Computed values

Within r²SCANh, Sr₂₄HfGe₇O₄₀ in Imm2, #44 is found to have an enthalpy of formation of -2.82 eV/atom.

Within r2SCAN, Er₂Cr₂C₃ in C2/m, #12 is found to have an enthalpy of formation of -0.39 eV/atom.

PmCl₃ in P6₃/mmc, #194 was studied in r²SCAN+rVV10, where its enthalpy of formation equals -2.56 eV/atom.

Bi₇MoSb₂₄S₄₈ in Cm, #8 was studied in r²SCAN+rVV10, where its enthalpy of formation equals -0.32 eV/atom.

Li₂HgSiSe₄ in Pmn2₁, #31 was studied in r²SCAN+rVV10, where its enthalpy of formation equals -0.83 eV/atom.

SrAg2SnSe4 in I222 was studied in r²SCAN+rVV10, where its enthalpy of formation equals -0.80 eV/atom.

BaPt in P6₃/mmc, #194 was studied in r²SCAN+rVV10, where its enthalpy of formation equals -0.85 eV/atom.

Within r2SCAN, VO(AsO₄) in P2₁/c, #14 is found to have an enthalpy of formation of -1.86 eV/atom.